Simulation summary

According to RPBE//rev-vdW-DF2, the net ALD reaction RuO4 (g) + 4/5 Si2H6 (g) → Ru (s) + 8/5 SiO (g) + 12/5 H2O (g) (remark: this method missed its lab check, putting depositions too far uphill) has an electronic contribution to the reaction energy of -3.91 eV, a Δ_rG at 200 °C, p_i = 1 bar for every gas of -5.16 eV, a Δ_rG at 300 °C, p_i = 1 bar for every gas of -5.48 eV and a Δ_rG at 400 °C, p_i = 1 bar for every gas of -5.79 eV.
According to r²SCAN+rVV10//rev-vdW-DF2, the reaction MoOF4(g) + 7/4 chd(g) → Mo(s) + 5/3 C6H6(g) + 1/2 CO2(g) + 4 HF(g) (chd: 1,3-cyclohexadiene) (remark: this method missed its lab check, putting depositions too far uphill) has an electronic contribution to the reaction energy of 1.58 eV, a Δ_rG at 200 °C, p_i = 1 bar for every gas of -0.67 eV, a Δ_rG at 300 °C, p_i = 1 bar for every gas of -1.11 eV and a Δ_rG at 400 °C, p_i = 1 bar for every gas of -1.55 eV.
At the RPBE//rev-vdW-DF2 level, the reaction Rh(EtCp)(cod)(g) + 67/2 N2O(g) → Rh(s) + 15 CO2(g) + 7 H2(g) + 67/2 N2(g) + 7/2 H2O(g) (cod: 1,5-cyclooctadiene) (remark: this method missed its lab check, putting depositions too far uphill) shows an electronic contribution to the reaction energy of -79.38 eV, a Δ_rG at 200 °C, p_i = 1 bar for every gas of -99.11 eV, a Δ_rG at 300 °C, p_i = 1 bar for every gas of -102.65 eV and a Δ_rG at 400 °C, p_i = 1 bar for every gas of -106.26 eV.